Simulation summary

formula & symmetry & case & functional & remark & result & observed \\
\hline
nickel(132) surface & Fm-3m & non-reconstructed, misoriented from the (111) plane & DFT (PBEsol) & not checked against measurements & surface energy per unit area 2.8 J/m2 & Ni (Fm-3m): mean surface energy 2.3 J/m² \\
F-terminated α-quartz SiO2(0001) (9.7 F/nm²) & - & etch step (*O)SiF3 + H(g) → *O• + SiHF3(g) (H• breaking the last Si-O back bond, from the Si side; once the site has reacted with 1 HF), 1.44 nm² surface cell & HSE06-D3(BJ)//r2SCAN+rVV10 with a ωB97M-V cluster correction & r2SCAN+rVV10 missed its lab check on barriers; a lower path may exist; semilocal DFT tends to lower or remove radicals' barriers & max(E_later − E_earlier) over all pairs of states on the reaction pathway, desorption included 2.60 eV & - \\
amorphous In-Ga oxide (In:Ga = 1:2) & - & O atom (bonded to 1 In and 2 Ga; 1.80 Å from the defect) at interstitial H (charge +1; as a hydroxyl; nearest metals Ga at 2.4 Å, Ga at 2.5 Å, In at 2.5 Å, Ga at 2.6 Å and In at 2.8 Å) & r2SCAN meta-GGA & not checked against measurements; a learned potential made the glass; without the cell's charged background, about 0.2 eV higher per unit of positive charge; with the core hole its sign may differ & initial-state O 1s core-level binding energy shift relative to the O average in the defect-free film 0.17 eV; O 1s binding energy shift in the initial-state approximation, relative to the same atom without the defect 0.41 eV & - \\
m-phase HfO2(010) film between TiN(001) contacts with 3.7 added oxygen atoms per square nanometer & - & O atom (bonded to 1 Ti at 1.87 Å and 2 Hf at 2.07 to 2.27 Å; 2.0 Å from the defect's centre; 2.1 Å into the monoclinic HfO2(010) from the electrode's outer plane) at a Ti vacancy (in the electrode's outer plane) in a stack & LAK ΔSCF on r2SCAN geometries & atoms' shifts narrowly missed their lab check; one small model of the interface; includes a wider rearrangement of the stack; atoms move off their sites & XPS binding-energy shift of O 1s from the same atom's defect-free value 0.50 eV & - \\
amorphous GaF3 & - & reaction Ga(Me2amd)* + 2 F* → Ga vacancy + GaF2(Me2amd)(g) (Me2amd = N,N'-dimethylacetamidinate) at a top Ga atom (originally bonded to 5 F), 1.39 nm² cell & RPBE//r2SCAN+rVV10 & not checked against measurements; one site of one small amorphous model & etch product desorption energy 1.48 eV & - \\
Si dangling bond (Ge, O, Si back bonds) near the interface in HfO2/SiO2/Si0.5Ge0.5(001) strained to match Si & - & 0.7 Å into the Si0.5Ge0.5 from interface 1, the upper (001) face of Si0.5Ge0.5 against SiO2, total charge 0, reaction: Si-H → bare Si + H in a nearby bond & r2SCAN + harmonic transition-state theory & one path at one site in one model; only H's modes are counted; no tunnelling; the same calculation in HSE06 missed its lab check & forward kinetic isotope effect, kH/kD, at 125 °C 2.1; forward kinetic isotope effect, kH/kD, at 400 °C 1.7; KIE (kH/kD) of the reverse reaction at 125 °C 1.7; KIE (kH/kD) of the reverse reaction at 400 °C 1.5 & - \\
a single Sn adatom on monolayer MoSe2 & - & - & r2SCAN+rVV10 & - & closest Se separation at the diffusion saddle point (lowest-barrier hop) 2.80 Å; hTS of the easiest hop (zero at the clean surface's outermost atom) 2.30 Å; Bader charge at the transition state of the lowest-barrier hop 0.47 e; abs(ms) of the adatom from Hirshfeld partitioning, saddle point of the lowest-barrier hop 0.98 Bohr magnetons & - \\
gaseous Se(SiMe3)F & - & name: fluoro(trimethylsilyl)selenium & binary-encounter-Bethe (BEB) theory on G0W0 levels//ωB97X-D3(BJ) & not checked against measurements & Maxwellian electron-impact ionization rate coefficient at Te = 2 eV 4.9e-16 m³/s; Maxwellian electron-impact ionization rate coefficient at Te = 3 eV 3.8e-15 m³/s; Maxwellian electron-impact ionization rate coefficient at Te = 5 eV 2.4e-14 m³/s; Maxwellian electron-impact ionization rate coefficient at Te = 10 eV 1.3e-13 m³/s & - \\
outward diffusion of O at the Si-terminated ZrSi2(021) surface & - & axes c < a < b, the most weakly bound atom of an adsorbed layer of 9.8 O atoms/nm² (6 per cell), with the others left on the surface, from its most stable site up to 2.58 Å deep to that on the surface & rev-vdW-DF2 + harmonic transition-state theory & not checked against measurements; metastable, as a structure with a displaced host atom lies lower; magnetic, but relaxed without spin & log10 k (k in s⁻¹) at 200 °C 9.6; log10 k (k in s⁻¹) at 300 °C 10.2; log10 k (k in s⁻¹) at 400 °C 10.6 & - \\
InN(000-1) surface with hydrogen adatoms & - & reaction InCH3(g) + H* → InH(CH3)* (insertion in a surface bond) at a surface N atom, θ_H = 0.75 ML, cell area 1.30 nm² & r2SCAN+rVV10 & - & transition-state Bader charge of the reacting N atom -1.42 e; transition-state Bader charge of the reacting H atom -0.10 e; transition-state Bader charge of the reacting In atom 0.99 e & - \\
a-ZrSiO4 & - & one N2 molecule, most stable site in a single supercell, center 2.44 Å from the nearest unperturbed host atom, shortest guest–host distance d(N–O) = 2.52 Å & r2SCAN on r2SCAN+rVV10 geometries & not checked against measurements; a learned potential made the glass; bonds of the glass change & E(host + dissolved gas) − E(host) − E(free gas) 0.51 eV & - \\
α-gallium oxide & R-3c & As incorporated on the O sublattice & r2SCAN with HSE06 band edges & a charge may not be stable; an unsure finite-size correction; the carriers may be the host's own; the host's gap may be too narrow; this method missed its lab check & (+5/+7) charge transition level above the VBM 0.21 eV; (+5/+7) charge transition level below the CBM 4.43 eV & - \\